Simulation summary

A Ga atom (bonded to 4 O; 2.76 Å from the defect) at interstitial H (charge +1; as a hydroxyl; nearest metals Zn at 2.4 Å, Zn at 2.4 Å, Zn at 2.6 Å, Ga at 2.8 Å and Zn at 2.8 Å) in amorphous oxide with a metal composition of In:Ga:Zn = 1:3:6 was studied in r²SCAN (remark: not checked against measurements; a learned potential made the glass; includes a lasting rearrangement of the glass; without the cell's charged background, about 0.2 eV higher per unit of positive charge; with the core hole its sign may differ), where its initial-state Ga 1s core-level binding energy shift relative to the Ga average in the defect-free film equals -0.39 eV and its initial-state contribution to the Ga 1s binding energy shift, referenced to the same atom with no defect present equals 0.08 eV.
Within r²SCAN, a Ga atom (bonded to 5 O; 3.59 Å from the defect) at an O vacancy (charge 0; the missing O was bonded to 2 Ga; nearest metals Ga at 1.4 Å, Ga at 1.6 Å, Ga at 2.7 Å, Ga at 3.6 Å and Ga at 3.6 Å) in amorphous Ga₂O₃ (remark: not checked against measurements; a learned potential made the glass; with the core hole its sign may differ) is found to have an initial-state Ga 1s core-level binding energy shift relative to the Ga average in the defect-free film of -0.55 eV and an initial-state contribution to the Ga 1s binding energy shift, referenced to the same atom with no defect present of -0.07 eV.
A Ga atom (bonded to 4 O; 2.85 Å from the defect) at an O vacancy with one H 4.2 Å away (charge -1; as H on metal; the missing O was bonded to 1 In and 2 Ga; the metals nearest to the vacant site are Zn at 1.7 Å, In at 1.8 Å, In at 2.3 Å, In at 2.4 Å and Ga at 3.5 Å) in amorphous In-Ga-Zn oxide (In:Ga:Zn = 4:1:1) was studied in r²SCAN (remark: not checked against measurements; a learned potential made the glass; metals trap two of the electrons, and in HSE06 such forms are almost never as stable as charge +1; without the cell's charged background, about 0.2 eV higher per unit of positive charge; with the core hole its sign may differ), where its initial-state Ga 1s core-level binding energy shift relative to the Ga average in the defect-free film equals -0.14 eV and its initial-state contribution to the Ga 1s binding energy shift, referenced to the same atom with no defect present equals -0.20 eV.
Within r²SCAN, a Ga atom (bonded to 4 O; 3.11 Å from the defect) at interstitial H (charge +1; as a hydroxyl; nearest metals Ga at 2.4 Å, In at 2.6 Å, In at 2.7 Å, In at 2.9 Å and Ga at 3.1 Å) in amorphous In-Ga oxide (In:Ga = 1:2) (remark: not checked against measurements; a learned potential made the glass; without the cell's charged background, about 0.2 eV higher per unit of positive charge; with the core hole its sign may differ) is found to have an initial-state Ga 1s core-level binding energy shift relative to the Ga average in the defect-free film of -0.21 eV and an initial-state contribution to the Ga 1s binding energy shift, referenced to the same atom with no defect present of -0.03 eV.
Within r²SCAN, a Ga atom (bonded to 4 O; 3.29 Å from the defect) at interstitial H (charge -1; as a hydroxyl; nearest metals Zn at 2.5 Å, Zn at 2.6 Å, Zn at 3.0 Å, Ga at 3.0 Å and Zn at 3.2 Å) in Ga-Zn-O in the amorphous phase (Ga:Zn at. ratio 1:1) (remark: not checked against measurements; a learned potential made the glass; metals trap two of the electrons; without the cell's charged background, about 0.2 eV higher per unit of positive charge; with the core hole its sign may differ) is found to have an initial-state Ga 1s core-level binding energy shift relative to the Ga average in the defect-free film of -0.25 eV and an initial-state contribution to the Ga 1s binding energy shift, referenced to the same atom with no defect present of -0.03 eV.
A Ga atom (bonded to 5 O; 3.57 Å from the defect) at two interstitial H from a split H2 (charge 0; as one H on metal and a hydroxyl; the metals nearest to either H are Ga at 1.6 Å, Ga at 2.4 Å, Ga at 2.5 Å, Zn at 2.8 Å and Ga at 3.0 Å) in Ga-Zn-O in the amorphous phase (Ga:Zn at. ratio 5:1) was studied in r²SCAN (remark: not checked against measurements; a learned potential made the glass; with the core hole its sign may differ), where its initial-state Ga 1s core-level binding energy shift relative to the Ga average in the defect-free film equals -0.20 eV and its initial-state contribution to the Ga 1s binding energy shift, referenced to the same atom with no defect present equals -0.26 eV.
A Ga atom (bonded to 4 O; 3.89 Å from the defect) at an O vacancy (charge 0; the missing O was bonded to 3 Ga; nearest metals Ga at 1.6 Å, Ga at 2.5 Å, Zn at 2.6 Å, Ga at 2.6 Å and Ga at 3.3 Å) in amorphous oxide with a metal composition of In:Ga:Zn = 1:3:2 was studied in r²SCAN (remark: not checked against measurements; a learned potential made the glass; with the core hole its sign may differ), where its initial-state Ga 1s core-level binding energy shift relative to the Ga average in the defect-free film equals 0.24 eV and its initial-state contribution to the Ga 1s binding energy shift, referenced to the same atom with no defect present equals 0.23 eV.
Within r²SCAN, a Ga atom (bonded to 4 O; 3.48 Å from the defect) at interstitial H (charge +1; as a hydroxyl; nearest metals Ga at 2.4 Å, Zn at 2.5 Å, Ga at 3.1 Å, Ga at 3.2 Å and Ga at 3.3 Å) in amorphous In-Ga-Zn oxide (In:Ga:Zn = 1:4:1) (remark: not checked against measurements; a learned potential made the glass; includes a lasting rearrangement of the glass; without the cell's charged background, about 0.2 eV higher per unit of positive charge; with the core hole its sign may differ) is found to have an initial-state Ga 1s core-level binding energy shift relative to the Ga average in the defect-free film of 0.34 eV and an initial-state contribution to the Ga 1s binding energy shift, referenced to the same atom with no defect present of 0.13 eV.
A Ga atom (bonded to 4 O; 2.37 Å from the defect) at an O vacancy holding two H (charge +2; as one H on metal and a hydroxyl; the missing O was bonded to 2 In and 1 Ga; nearest metals In at 2.0 Å, In at 2.1 Å, Ga at 2.8 Å, Ga at 3.0 Å and Ga at 3.4 Å) in amorphous oxide with a metal composition of In:Ga:Zn = 3:2:1 was studied in r²SCAN (remark: not checked against measurements; a learned potential made the glass; without the cell's charged background, about 0.2 eV higher per unit of positive charge; with the core hole its sign may differ), where its initial-state Ga 1s core-level binding energy shift relative to the Ga average in the defect-free film equals 0.36 eV and its initial-state contribution to the Ga 1s binding energy shift, referenced to the same atom with no defect present equals 0.34 eV.
Within r²SCAN, a Ga atom (with a share of the trapped electrons; neighbours O at 1.82, 1.86, 1.92 and 1.94 Å; nearest metal In at 3.01 Å; 1.99 Å from the defect) at an O vacancy (charge 0; the missing O was bonded to 1 In and 2 Ga; nearest metals Ga at 1.7 Å, Ga at 2.0 Å, In at 2.4 Å, In at 2.9 Å and Ga at 3.7 Å) in amorphous In-Ga oxide (In:Ga = 2:1) (remark: not checked against measurements; a learned potential made the glass; it may ionize in a larger cell; with the core hole its sign may differ) is found to have an initial-state Ga 1s core-level binding energy shift relative to the Ga average in the defect-free film of 0.40 eV and an initial-state contribution to the Ga 1s binding energy shift, referenced to the same atom with no defect present of 0.42 eV.
A Ga atom (bonded to 4 O; 3.60 Å from the defect) at an O vacancy holding two H (charge +2; as one H on metal and a hydroxyl; the missing O was bonded to 2 Ga and 1 Zn; nearest metals Ga at 1.7 Å, Zn at 2.0 Å, Ga at 2.9 Å, Zn at 3.0 Å and Ga at 3.3 Å) in Ga-Zn-O in the amorphous phase (Ga:Zn at. ratio 1:5) was studied in r²SCAN (remark: not checked against measurements; a learned potential made the glass; without the cell's charged background, about 0.2 eV higher per unit of positive charge; with the core hole its sign may differ), where its initial-state Ga 1s core-level binding energy shift relative to the Ga average in the defect-free film equals 0.24 eV and its initial-state contribution to the Ga 1s binding energy shift, referenced to the same atom with no defect present equals 0.10 eV.
A Ga atom (bonded to 4 O; 2.99 Å from the defect) at interstitial H (charge -1; as a hydroxyl; nearest metals Zn at 2.4 Å, Zn at 2.4 Å, Ga at 2.8 Å, In at 2.9 Å and Ga at 3.0 Å) in amorphous oxide with a metal composition of In:Ga:Zn = 2:1:1 was studied in r²SCAN (remark: not checked against measurements; a learned potential made the glass; it may ionize in a larger cell; metals trap two of the electrons, and in HSE06 such forms are almost never as stable as charge +1; without the cell's charged background, about 0.2 eV higher per unit of positive charge; with the core hole its sign may differ), where its initial-state Ga 1s core-level binding energy shift relative to the Ga average in the defect-free film equals 0.10 eV and its initial-state contribution to the Ga 1s binding energy shift, referenced to the same atom with no defect present equals -0.03 eV.